- KNaAl2Si2 (space group P4mm): HSE06 hybrid DFT calculated band gap Eg 0.0 eV
- tetragonal Cd₂CuInS₄ (space group I-42m), using the Mg₂CuInS₄ cell parameters: DD-r2SCANH calculated band gap Eg 1.7 eV
- SrAgSb (space group P63mc), on the lattice of CaAgSb: PBE0 (remark: doubtful: the step to a band edge, which was taken from another method's bands, may not hold here) calculated band gap Eg 1.2 eV
- hexagonal Ba₂Zn₂SnAs (space group P-6m2): rMS-RPBEl calculated band gap Eg 0.0 eV
- orthorhombic MgPb₂Sn₂S₅ (space group Imm2): r2SCAN+rVV10+SOC calculated band gap Eg 0.0 eV
- cubic perovskite BaNbO3 (space group Pm-3m), at 15 GPa: GGA-PBEsol calculated band gap Eg 0.0 eV
- monoclinic Ag₂CdGeTe₂Se₂ (space group C2): HSE12 calculated band gap Eg 1.0 eV
- trigonal Ir₂Mg₃ (space group P-3m1): vdW-DF-C09 calculated band gap Eg 0.0 eV